DFT results

1. Nb2SrLi2O7 (Cmcm), neutral Nb vacancy, relative to the pure elements, supercell of 24 atoms: GGA-PBE formation energy 16.46 eV
2. SnPb4S4Te (Cm), neutral S vacancy (site 4 of 4), relative to the pure elements, supercell of 30 atoms: GGA-PBEsol formation energy 1.98 eV
3. Sc3C2F (P-3m1), neutral Sc vacancy (6-fold site), relative to the pure elements, supercell of 24 atoms: GGA-PBEsol formation energy 8.86 eV
4. zinc blende GaAs, neutral Ga vacancy, supercell size: 32 atoms, chemical potential limit: As-rich: RPBE (remark: doubtful: it includes the strain energy of another functional's geometry) formation energy 2.07 eV
5. Cd3S2Se (P3m1), neutral Se vacancy (site 1 of 2), relative to the pure elements, supercell of 36 atoms: GGA-PBE formation energy 2.56 eV
6. GeSi5N8 (R-3m), neutral Ge antisite on the Si site (6-fold site), relative to the pure elements, supercell of 28 atoms: MACE-MPA-0+D3(BJ) (machine-learned potential) formation energy 2.85 eV
7. Cd2TeSe (P-4m2), neutral Se vacancy, relative to the pure elements, supercell of 32 atoms: PBE+D3 formation energy 2.67 eV
8. rock-salt PbTe (Fm-3m), neutral H interstitial, 32-atom cell, Te-rich: GGA-PBE (remark: doubtful: it includes the strain energy of another functional's geometry) formation energy 1.58 eV